Simulation summary

## tetragonal copper dialuminide (CuAl2) (I4/mcm), Ti_Al + H_i defect complex, θ phase structure, 96-site supercell, 1.87 Å apart, sharing 2 host neighbours, H beside 2 Al
r2SCAN results
shortest H-Al interatomic distance: 1.75 angstrom